Calculated properties

[DFT (r2SCAN)] MoSr2BaN4 (Pmn21, no. 31): average Ba Bader charge = 1.40 e, average Sr Bader charge = 1.48 e, average Mo Bader charge = 2.16 e, average N Bader charge = -1.63 e
[DFT (r2SCAN)] WTa4C5 (R-3m, no. 166): average Ta Bader charge = 2.01 e, average W Bader charge = 1.70 e, average C Bader charge = -1.95 e
[r2SCAN+rVV10] SnRbCs2Sb2 (Ibam, no. 72): average Cs Bader charge = 0.69 e, average Rb Bader charge = 0.69 e, average Sn Bader charge = 0.21 e, average Sb Bader charge = -1.14 e
[r2SCAN+rVV10] EuCsPSe4 (P21/m, no. 11): average Cs Bader charge = 0.81 e, average Eu Bader charge = 1.50 e, average P Bader charge = 0.52 e, average Se Bader charge = -0.71 e